{"compound": "trigonal B1 Ga1 N2", "space_group": "P3m1, no. 156", "method": "DFT (LDA)", "hole effective mass (harmonic mean over directions) [m_0]": 0.694}
{"compound": "trigonal thallium pyrovanadate", "space_group": "P-3m1, no. 164", "method": "DFT-PBE", "hole effective mass (harmonic mean over directions) [m_0]": 0.708}
{"compound": "BaTiS2H2", "space_group": "Pmm2", "system": "on the lattice of BaTiSe2H2", "method": "DFT-PBEsol", "hole effective mass (harmonic mean over directions) [m_0]": 0.458}
{"compound": "beta-silicon nitride", "system": "+2% biaxial strain in the (10-10) plane, other dimensions held", "method": "GFN1-xTB (tight binding)", "hole effective mass (harmonic mean over directions) [m_0]": 1.704, "strain energy per atom [meV atom⁻¹]": 12.54, "average in-plane stress (σ_xx + σ_yy)/2 (tensile > 0) [GPa]": 8.506}
{"compound": "monoclinic Al1 Ga2 O6 Sc1", "space_group": "Cm, no. 8", "method": "DFT-PBE", "remark": "doubtful", "hole effective mass (harmonic mean over directions) [m_0]": 2.432}
{"compound": "monoclinic strontium zinc tungstate", "system": "-1.5% uniaxial strain along [010]", "method": "optB88-vdW", "hole effective mass (harmonic mean over directions) [m_0]": 0.846}
{"compound": "Bi1 Sb1 Sn1 Te4", "system": "isolated sheet", "method": "DFT-PBE", "hole effective mass (harmonic mean over directions) [m_0]": 0.458}
{"compound": "hexagonal tungsten trioxide", "space_group": "P6/mmm, no. 191", "system": "at 1.5 GPa", "method": "DFT-PBEsol", "remark": "doubtful", "hole effective mass (harmonic mean over directions) [m_0]": 1.860}
{"compound": "trigonal selenium", "system": "+2% uniaxial strain along [0001]", "method": "optB88-vdW", "hole effective mass (harmonic mean over directions) [m_0]": 0.246, "strain energy per atom [meV atom⁻¹]": 1.946, "stress along the uniaxial loading direction (positive for tension) [GPa]": 1.213, "lab value": "unstrained Se (trigonal, P3121): hole mass 1.4 m_e (density-of-states)"}
{"compound": "orthorhombic strontium orthoplumbate", "space_group": "Pbam, no. 55", "method": "DFT-PBEsol", "hole effective mass (harmonic mean over directions) [m_0]": 2.397}
{"compound": "hexagonal GeSb2Te4", "space_group": "R-3m", "method": "DFT (LDA)", "remark": "doubtful: the gap is so narrow that the bands may be inverted", "hole effective mass (harmonic mean over directions) [m_0]": 0.061}
{"compound": "monoclinic ordered W0.5Mo0.5Te2", "space_group": "Cc, no. 9", "method": "rev-vdW-DF2", "hole effective mass (harmonic mean over directions) [m_0]": 1.442}